Calculated properties

corundum-type rhodium(III) oxide, (0001) surface plane, 7.0 Å slab; WC; E_surf: 1.61 J/m^2
Janus PtSSe (P3m1), freestanding sheet, 4-layer-thick film; PBE+D3(BJ); cleaving energy: 0.75 J/m^2
IrPd3 (P-3m1), (10-10) surface plane, 9.4 Å slab; rVV10 (remark: doubtful: it includes the strain energy of another functional's geometry); E_surf: 1.85 J/m^2
NbWSSe3 (Pmm2), Nb-site Ta (Ta_Nb) (next to 4 S and 2 Se), 1 out of 4; r2SCAN+rVV10+SOC (remark: doubtful: the cells may differ in a second way, such as a distortion that only some of them made, so their differences needn't come from the stated change); D(E) averaged from about 0.4 eV below to about 0.4 eV above EF: 0.355 states/eV per atom
Sn2SeTe (R-3m), (11-20) surface, 6.5 Å film; HSEsol (remark: doubtful: the step to a band edge, which was taken from another method's bands, may not hold here); calculated electronic band gap: 0.00 eV
BaSr2Ti3O9 (P-3m1), Sc substituting for Ti (site 2 of 2), 1 in 6; PBEsol; energy of substitution: 1.56 eV
CsScMoWO8 (P3m1); PBE; ρ_calc: 3.843 g/cm³; nearest-neighbor distance averaged over all atoms: 1.937 angstrom; lattice parameter a: 5.893 angstrom; unit cell dimension c: 8.414 angstrom; average distance from Mo to its 4 nearest neighbors: 1.776 angstrom; average distance from W to its 4 nearest neighbors: 1.788 angstrom
TlIn3N4 (P3m1), In-site Cd (Cd_In) (site 2 of 3), 1 out of 12; PBEsol; lattice parameter a: 3.569 angstrom; unit cell dimension c: 11.60 angstrom; average nearest-neighbor distance at the 4-coordinate dopant site: 2.234 angstrom; relative variation of the volume per atom: 0.256 %
Zr2Ti2NbN5 (Immm), (010) surface plane, 6.6 Å slab; r2SCAN; D(E) averaged from about 0.2 eV below to about 0.2 eV above EF: 0.349 states/eV per atom
CaF2-type cobalt disilicide; LDA; D(E) averaged from about 0.2 eV below to about 0.2 eV above EF: 0.342 states/eV per atom; Fermi velocity averaged over the Fermi surface: 7.482 10⁵ m/s
GaAl5N3P3 (P1); PBEsol; mean atomic volume: 14.8 A^3/atom
VSnS4 (P2/m), sheet, 1 layer; HSE06; largest local magnetic moment (spin contribution): 1.160 Bohr magnetons
In3GaSe3S (Pm), freestanding sheet, 2-layer-thick film; r2SCAN; calculated smallest direct gap: 1.583 eV
tiemannite (mercury selenide), (110) surface plane, 17.4 Å slab; r2SCAN; nearest-neighbor distance averaged over all atoms: 2.611 angstrom; film thickness measured between the outermost atomic centers: 15.70 angstrom; separation of the closest pair of atoms: 2.604 angstrom
PdNi3GeSi (P21/m), (010) surface plane, 5.6 Å slab; LDA; E_surf: 2.31 J/m^2
CdSiCTe (P3m1), Si-site Ga (Ga_Si), 1 out of 9; PBEsol (remark: doubtful); d_avg (doped site to nearest atom): 1.906 angstrom